First-principles data

Compound & Symmetry & Method & Result & experiment \\
\hline
rock-salt SrO & Fm-3m & DFT (LDA) & G$_{H}$ 63.73 GPa; Young's modulus (Voigt–Reuss–Hill average) 158.7 GPa; stiffness matrix element C11 207.8 GPa; stiffness matrix element C12 51.81 GPa; stiffness matrix element C44 55.65 GPa & shear modulus = 60.7 GPa (240 K, Hill average of single-crystal elastic constants), Young's modulus = 142.3 GPa (300 K, Hill average of single-crystal elastic constants), C11 = 173 GPa (NaCl type, single crystal, 298 K, adiabatic), C12 = 42.5 GPa (single crystal, 240 K), C44 = 59 GPa (rock salt, single crystal) \\
ordered In$_{0.25}$Ga$_{0.75}$P$_{0.25}$Sb$_{0.75}$ & Amm2 & PET-MAD-S 1.6 (machine-learned potential) & G$_{H}$ 28.92 GPa; Young's modulus (Voigt–Reuss–Hill average) 73.17 GPa; Poisson's ratio ν$_{H}$ in the Hill approximation 0.265; Vickers hardness H$_{V}$ from an empirical formula 4.367 GPa; polycrystalline longitudinal sound velocity 4.117 km s⁻¹; transverse wave speed c$_{T}$ in a polycrystalline solid 2.328 km s⁻¹ & - \\